First-principles data

formula; case; method; remark; result
H interstitial in amorphous In-Sn-Zn-O (In:Sn:Zn = 4:1:1); independent structural model 6 with 150 atoms; HISS + transition-state theory with r²SCAN prefactors; "a learned potential made the glass; the activation energy is too high, to judge by measurements on In-Ga-Zn oxides"; "activation energy for defect diffusion (charge +1, 100–400 °C) 1.68 eV; Arrhenius pre-exponential of the diffusivity as log10(D_0 in cm²/s), q = +1, T = 100–400 °C -0.2"
O-vacancy defect in low-density a-InGaZnO4 (4.75 g cm⁻³); independent structural model 8 with 168 atoms; r²SCAN + transition-state theory; "a learned potential made the glass; not checked against measurements; corrected for the glass's own relaxation; a lower path may be missing"; "activation energy for defect diffusion (charge +2, 100–400 °C) 1.29 eV; Arrhenius pre-exponential of the diffusivity as log10(D_0 in cm²/s), q = +2, T = 100–400 °C -2.6"
interstitial H in amorphous In-Al-Zn oxide (In:Al:Zn = 3:1:2); 154-atom sample no. 3; DD-PBE0 + transition-state theory with r²SCAN prefactors; "a learned potential made the glass; the activation energy is too high, to judge by measurements on In-Ga-Zn oxides"; "activation energy for defect diffusion (charge +1, 100–400 °C) 1.46 eV; Arrhenius pre-exponential of the diffusivity as log10(D_0 in cm²/s), q = +1, T = 100–400 °C -0.7"
interstitial H in amorphous In2O3 (in cells of 150 atoms); independent structural model 2 with 150 atoms; HISS + transition-state theory with r²SCAN prefactors; "a learned potential made the glass; the activation energy is too high, to judge by measurements on In-Ga-Zn oxides"; "activation energy for defect diffusion (charge +1, 100–400 °C) 1.41 eV; Arrhenius pre-exponential of the diffusivity as log10(D_0 in cm²/s), q = +1, T = 100–400 °C -1.5"
H in an interstitial position in amorphous In-Ga-Sn-Zn oxide (In:Ga:Sn:Zn = 2:1:1:2); independent structural model 4 with 145 atoms; HISS + transition-state theory with r²SCAN prefactors; "a learned potential made the glass; the activation energy is too high, to judge by measurements on In-Ga-Zn oxides"; "activation energy for defect diffusion (charge +1, 100–400 °C) 1.37 eV; Arrhenius pre-exponential of the diffusivity as log10(D_0 in cm²/s), q = +1, T = 100–400 °C -1.4"
H_i in a-Ga2O3; independent structural model 3 with 180 atoms; DD-PBE0 + transition-state theory with r²SCAN prefactors; "a learned potential made the glass; the activation energy is too high, to judge by measurements"; "activation energy for defect diffusion (charge +1, 100–400 °C) 0.95 eV; Arrhenius pre-exponential of the diffusivity as log10(D_0 in cm²/s), q = +1, T = 100–400 °C -2.3"
H interstitial in amorphous In-Ga-Zn-O (In:Ga:Zn = 1:3:2); independent structural model 3 with 168 atoms; DD-PBE0 + transition-state theory with r²SCAN prefactors; "a learned potential made the glass; the activation energy is too high, to judge by measurements"; "activation energy for defect diffusion (charge +1, 100–400 °C) 1.52 eV; Arrhenius pre-exponential of the diffusivity as log10(D_0 in cm²/s), q = +1, T = 100–400 °C -2.4"
H interstitial in amorphous Sn-Zn-O (Sn:Zn = 1:2); independent structural model 1 with 154 atoms; HSE06 + transition-state theory with r²SCAN prefactors; "a learned potential made the glass; the activation energy is too high, to judge by measurements on In-Ga-Zn oxides"; "activation energy for defect diffusion (charge +1, 100–400 °C) 1.12 eV; Arrhenius pre-exponential of the diffusivity as log10(D_0 in cm²/s), q = +1, T = 100–400 °C -3.2"